triclinic Ga2AgCuS2Se2 (space group P1); MACE-MPA-0 (machine-learned potential) (remark: without LO-TO splitting); maximum zone-center phonon frequency (no LO-TO splitting): 302 1/cm